| Crystal | Space group | Method | Result |
|---|---|---|---|
| YRuPdGe2 (yttrium ruthenium palladium germanide) | #119 | r²SCAN | Ge quadrupolar coupling magnitude 24.6 MHz; highest pure quadrupole resonance frequency of germanium 4.03 MHz |
| CuS2Cl | #14 | r2SCAN+rVV10 | Cl quadrupolar coupling magnitude 16.4 MHz; highest pure quadrupole resonance frequency of chlorine 8.96 MHz |
| SrSmAlO4 (strontium samarium aluminum oxide) | #107 | r²SCAN | Al quadrupolar coupling magnitude 5.84 MHz; highest pure quadrupole resonance frequency of aluminum 1.75 MHz |
| LaMnFeSi2 (lanthanum manganese iron silicide) | #119 | r²SCAN | Mn quadrupolar coupling magnitude 6.32 MHz; highest pure quadrupole resonance frequency of manganese 1.74 MHz; V_zz(Fe) -2.00 ×10²¹ V/m²; Fe-site field-gradient asymmetry parameter 0.95; V_zz(Si) 3.15 ×10²¹ V/m²; Si-site field-gradient asymmetry parameter 0.31 |
| CaMn2As2 (calcium manganese arsenide) | #164 | r²SCAN | Mn quadrupolar coupling magnitude 9.03 MHz; highest pure quadrupole resonance frequency of manganese 2.71 MHz; V_zz(As) -0.57 ×10²¹ V/m²; As-site field-gradient asymmetry parameter 0.00; As quadrupolar coupling magnitude 4.30 MHz; highest pure quadrupole resonance frequency of arsenic 2.15 MHz |
| Sr3Ru4Ga4 intermetallic | #217 | r²SCAN | Ru quadrupolar coupling magnitude 72.6 MHz; highest pure quadrupole resonance frequency of ruthenium 21.8 MHz; V_zz(Ga) -10.6 ×10²¹ V/m²; Ga-site field-gradient asymmetry parameter 0.00; Ga quadrupolar coupling magnitude 43.9 MHz; highest pure quadrupole resonance frequency of gallium 21.9 MHz |
| LaPt2GaAl | P4/nmm | r²SCAN | Ga quadrupolar coupling magnitude 13.4 MHz; highest pure quadrupole resonance frequency of gallium 6.71 MHz; V_zz(Al) -0.55 ×10²¹ V/m²; Al-site field-gradient asymmetry parameter 0.00; Al quadrupolar coupling magnitude 1.96 MHz; highest pure quadrupole resonance frequency of aluminum 0.589 MHz |
| La2MnScS5 (lanthanum manganese scandium sulfide) | #36 | r²SCAN | Sc quadrupolar coupling magnitude 5.98 MHz; highest pure quadrupole resonance frequency of scandium 1.25 MHz |